Computed values

Crystal	Symmetry	Case	Theory	Result
Ca2CdP2	Cmc21	p-type carriers	r2SCAN with spin–orbit coupling	900 K Seebeck coefficient when doped to 1e+18 carriers per cubic centimeter 648 μV/K; 900 K Seebeck coefficient when doped to 1e+19 carriers per cubic centimeter 451 μV/K; 900 K Seebeck coefficient when doped to 1e+20 carriers per cubic centimeter 268 μV/K; 900 K Seebeck coefficient when doped to 1e+21 carriers per cubic centimeter 131 μV/K
La4SbTe2Se	P2/m	-	r2SCAN+rVV10	average volume per atom 32.6 Å^3/atom